First-principles data

[r2SCAN-L] Ta2Ir5Co (Amm2), +1% equibiaxial strain in (001), other strain components zero: electronic DOS in a window of about ±0.2 eV centered on the Fermi energy = 0.493 states/eV per atom
[LDA] MoS2 (P-6m2): median optical transition energy = 3.848 eV
[HSE06] Rh2Pd2SbAs (P4mm): formation energy from the elements = -0.68 eV per atom
[MS2] Ge2MoTe4 (C2/m) (remark: doubtful: it includes the strain energy of another functional's geometry): formation energy from the elements = 0.05 eV per atom
[r²SCAN] NaAg2AlF6 (Fm-3m): average volume per atom = 12.3 Å³ per atom
[GGA-PBEsol] MgScPt4Ga2 (Amm2): formation energy from the elements = -0.85 eV per atom
[r²SCAN] ZrNi2Cu (I4/mmm): density = 8.501 g/cm3, average nearest-neighbor distance ⟨dNN⟩ = 2.640 Å, length of lattice vector a = 3.817 Å, lattice parameter c = 7.298 Å, ⟨d⟩ from the Ni site to its 12 NNs = 2.660 Å
[MACE-MPA-0 (machine-learned potential)] Zr3C2 (P4/mbm): elastic stiffness coefficient c44 = 102.2 GPa, Poisson's ratio (Voigt–Reuss–Hill average) = 0.283, isotropic aggregate VP = 6.122 km s⁻¹, speed of sound (shear waves, polycrystal) = 3.366 km s⁻¹, Debye temperature from elastic constants = 467.9 K
[r²SCAN] Ti4GeN2 (Cmcm): theoretical bandgap energy = 0.00 eV
[WC] CsKIn2O2 (Cm) (remark: doubtful: it includes the strain energy of another functional's geometry): formation energy from the elements = -1.10 eV per atom
[GGA-PBEsol] Mn2ZnC (R-3m): formation energy from the elements = -0.05 eV per atom
[SOGGA] SnSe (P21/m), -2% axial strain in the [100] direction (remark: doubtful): conduction-band effective mass = 0.20 m_e